## bare Ir(111), surface Ir atom (bonded to 9 Ir, and to Ga of the adsorbate; level with the adsorbate-free surface's top heavy atom; one of 3 alike) beside reacted GaEt3 (split into C2H5Ga (on Ir) and 2 × C2H5 (on Ir)), coverage 0.98 per nm²
r2SCAN ΔSCF on r2SCAN+rVV10 geometries results
remark: its lab check passed, but had no case like this; other products may be lower
Ir 4f7/2 BE (vs. EF, one-point calibration to experiment): 60.29 eV
Ir 4f7/2 core-level shift with respect to the substrate line: -0.52 eV
Ir 4f7/2 XPS shift due to initial-state effects, measured from the substrate's own peak: -0.58 eV
ΔBE_final(Ir 4f7/2) vs. substrate peak: 0.06 eV